Calculated properties

Interstitial Cu in diamond cubic Si in Fd-3m was studied in HSE06 hybrid DFT (remark: a lower state may be missing; a less sure level; may be too deep; less sure for a partly filled d or f shell; this method missed its lab check), where its trap level E<sub>t</sub> − E<sub>v</sub> (+1/0) equals 1.04 eV and its trap depth E<sub>c</sub> − E<sub>t</sub> (+1/0) equals 0.10 eV. Measurements on Si (Fd-3m) find a defect level below the conduction band of 0.15 eV (for Cu, donor, interstitial Cu).